Ag₂BaGe₂ in I4/mmm, (100) facet, thickness t = 9.1 Å by DFT-LDA => density of states within about 0.2 eV of the Fermi level 0.431 states/eV per atom
PdCuAl2 in Fm-3m by DFT-LDA => density of states within about 0.2 eV of the Fermi level 0.207 states/eV per atom, mean Fermi velocity 11.92 10⁵ m/s